compound & symmetry & method & result \\
\hline
barium beryllium cadmium hydride (BaBe2CdH8) & P-3m1 & r2SCAN & energy above hull 84 meV/atom; cohesive energy 2.65 eV/atom; density 3.04 g/cm³ \\
dimolybdenum nitride (Mo2N) & I4_1/amd & r2SCAN & wavelength (dip in reflectance) 650 nm; reflectance (dip in reflectance) 53 % \\
lanthanum zinc cobalt oxide (La2ZnCoO6) & R-3 & r2SCAN+U shifted to the HSE06 gap & refractive index at 589 nm (across c) 2.87; refractive index at 589 nm (along c) 2.81 \\
Na4Ag2SbP & Amm2 & r2SCAN & electron mass (along a) 0.15 m_e; electron mass (along c) 0.69 m_e; electron mass (along b) 0.82 m_e \\
barium gold phosphide (Ba2AuP) & Fm-3m & r2SCAN+rVV10 & bulk modulus 44 GPa \\
Sr2AlHO3 & I4mm & r2SCAN shifted to the HSE06 gap & refractive index at 589 nm (across c) 1.84; refractive index at 589 nm (along c) 1.88 \\
calcium zinc molybdenum oxide (Ca2ZnMoO6) & P2_1/c & HSE06 & calculated least direct gap 3.78 eV; calculated band gap with spin-orbit coupling 3.75 eV \\
mercury rhodium plutonium oxide (HgRhPuO6) & P-31c & r2SCAN & formation energy -1.48 eV per atom \\